Computed values

ordered Cd0.5Zn0.5S in P-4m2, #115, (110)-plane biaxial strain: -1.6% | HSE06@PBE | calculated smallest direct gap: 2.489 eV
KNa2P in R3m, #160 | HSE06 | calculated smallest direct gap: 0.645 eV
ZrSnS4 in P-4m2, #115 | LDA | calculated smallest direct gap: 0.823 eV
BaMoS4 in I41/a, #88, (001)-plane biaxial strain: +1.6% | r2SCAN | calculated smallest direct gap: 1.409 eV
CH5NSe2 in Pc, #7, at 4 gigapascals | r2SCAN+D3(BJ) | calculated smallest direct gap: 0.994 eV
sulfur (S) in P21/c, #14, uniaxial strain ∥ [001]: -1.2% | r2SCAN+D3(BJ) | calculated smallest direct gap: 2.487 eV
Cs2BaPb2Te4 in C2/m, #12 | HSE12 | calculated smallest direct gap: 1.603 eV
Ba3Sc4O9 in R-3, #148 | r2SCAN | calculated smallest direct gap: 4.260 eV